Computed values

Within DFT-HSE06, TiMo6 (R-3m, rhombohedral) (lattice fixed to that of VMo6) is found to have an average DOS within approximately ±0.2 eV of the Fermi level of 0.419 states/eV per atom.
ScGaCO (P63mc, hexagonal) (lattice fixed to that of ScAlCO) was studied in DFT (LDA), where its calculated energy gap equals 1.29 eV.